Calculations on the (100) BaMnFeAs$_{2}$ surface (I$\bar{4}$m2, tetragonal) (film thickness 7.9 Å) with DFT-HSE06 yield a DOS within ~0.2 eV of E$_{F}$ of 0.202 states/eV per atom and a highest spin magnetic moment among all atomic sites of 4.243 Bohr magnetons.

Calculations on a substitutional Se impurity at the O site (SeO) (site 3 of 5) in Sc$_{2}$HfSiO$_{7}$ (Cm, monoclinic) (doped with 14.3% selenium) with DFT-HSE06 yield an a-axis lattice constant of 7.678 Å, a b lattice parameter of 8.176 Å, a c of 5.602 Å, a mean dopant–nearest-neighbour distance of 2.256 Å and a volume change per atom of 12.07 %.

Calculations on Hg$_{2}$Zn$_{5}$Te$_{7}$ (I$\bar{4}$m2, tetragonal) with DFT-r2SCAN yield an a-axis lattice constant of 4.402 Å and a c of 43.98 Å.

Calculations on the (100) In$_{6}$Ga$_{2}$Bi surface (C2/m, monoclinic) (film thickness 9.6 Å) with DFT-PBEsol yield a mean NN distance of 3.046 Å, a z$_{max}$ − z$_{min}$ of the slab's atomic positions of 8.309 Å and a minimum interatomic distance of 2.972 Å.

With DFT (LDA), we obtain for the (001) Ag$_{3}$Sn$_{4}$ surface (C2/m, monoclinic) (film thickness 5.5 Å) a DOS within ~0.2 eV of E$_{F}$ of 0.536 states/eV per atom.

With DFT-PBEsol, we obtain for Ga$_{7}$As$_{5}$Sb$_{2}$ (R3m, rhombohedral) a bulk modulus K of 62 GPa.

Calculations on a neutral Mg-on-Sc antisite (MgSc) in MgScZr$_{2}$ (Pmm2, orthorhombic) (vs. pure elements, 32 atoms/cell) with DFT-HSE06 (remark: doubtful: it includes the strain energy of another functional's geometry) yield an E$_{form}$ of 0.20 eV.

With DFT-r2SCAN, we obtain for the (10$\bar{1}$1) Ca$_{4}$Se$_{3}$ surface (R$\bar{3}$m, rhombohedral) (film thickness 3.5 Å) a WF of 2.98 eV.

With DFT-PBEsol, we obtain for a substitutional Rb impurity at the Cs site (RbCs) in Cs$_{2}$NaErF$_{6}$ (I4/mmm, tetragonal) (1 out of 6) (remark: not the ground state) an a-axis lattice constant of 6.344 Å, a c of 8.951 Å, an avg. dopant–NN distance (12 neighbors) of 3.135 Å and a volume change per atom of -0.940 %.

With DFT-r2SCAN, we obtain for Ga substituting for Al (next to 6 Al and 8 Ru) in Ru3CuAl4 (Pmmm) (1 in 16) a DOS within ~0.4 eV of E$_{F}$ of 0.283 states/eV per atom.

Calculations on substitutional Au (AuAl) in hexagonal close-packed aluminum (1 out of 36) with revTPSS (remark: doubtful: it includes the strain energy of another functional's geometry) yield a substitution energy E$_{sub}$ of -0.39 eV.

Calculations on Ca$_{4}$Zn$_{3}$In (I4/mmm, tetragonal) with DFT-PBEsol (remark: without LO-TO splitting) yield a maximum zone-center phonon frequency (no LO-TO splitting) of 194 cm^-1.